- Ca2 Ni1 O6 Rh1 in #12: r²SCAN+U elastic stiffness C11 244 GPa, elastic stiffness C12 89.7 GPa, elastic stiffness C13 126 GPa, elastic stiffness C22 232 GPa, elastic stiffness C23 105 GPa, elastic stiffness C33 248 GPa